First-principles data

- hexafluoroacetylacetone (enol) adsorbed on bare monoclinic HfO2(001), coverage 0.95 per nm², intact: r2SCAN+rVV10 (remark: the surface is metastable, as it has a lower form; at best metastable, as a reacted form is lower in r2SCAN+rVV10; a bond of the surface opens) largest adsorption-induced change in C-F bond length 0.088 Å